DFT results

## second activated complex formed as H$_{3}$PO$_{4}$ splits the germanium–oxygen bond of Ge(OH)$_{2}$F-OGe(OH)$_{3}$ (a cluster mimicking GeO$_{2}$) in aqueous solution, 3 further explicit waters, etchant at 1 mol/L, associative path; at this point: H transfer
ωB97M-V/SMD//B3LYP-D4 results
Ge-O Wiberg bond order (bond to the leaving group): 0.43
intrinsic atomic orbital charge on the central Ge: 1.79 e
intrinsic atomic orbital charge on the leaving O: -0.86 e

## ClF3 adsorbed on bare monoclinic HfO2(-111), coverage 0.76 per nm², intact
r2SCAN+rVV10 results
remark: at best metastable, as a reacted form is lower in r2SCAN+rVV10
net Bader charge on the adsorbate: -0.41 e
vacuum level shift on adsorption: 0.53 eV

## O(2×1)/Mo(110) with threefold-hollow adsorption at θ_O = 0.5, O atom (bonded to Mo, and to 3 Mo of the surface) of intact adsorbed MoO2Cl2, adsorbate coverage of 0.89 per nm²
r2SCAN on r2SCAN+rVV10 geometries results
remark: partly dissociated, with a bond stretched by over 18%
Bader charge of O (ground state): -1.11 e
Bader charge of O (with the core hole, counting its charge): -0.77 e
adsorbate's gain of Bader electrons with the core hole (which overstates the charge transfer): 0.72

## wurtzite cadmium(II) selenide, C substituting for Se
r2SCAN+rVV10 with HSE06 band edges results
remark: spin-orbit coupling matters here, and is left out; a charge may not be stable
transition level above valence band (+3/+2): 0.01 eV
transition level below conduction band (+3/+2): 1.57 eV
transition level above valence band (+2/0): 0.25 eV
transition level below conduction band (+2/0): 1.33 eV
transition level above valence band (-1/-2): 1.51 eV
transition level below conduction band (-1/-2): 0.08 eV